Computed values

| formula | case | functional | remark | migration barrier of the Cu interstitial or interstitialcy (along [01-10]) [eV] |
|---|---|---|---|---|
| Cu diffusion along the coincidence interface of Ru(0001) with bcc Ta(110) | 6:5 surface unit cells, twist angle 19.5°, in-plane strain in Ta of 0.2% and -1.8% | RPBE | the same calculation in r2SCAN missed its lab check; an idealized interface; metastable, as the host can rebuild around the defect; may depend on the cell's width | 1.15 |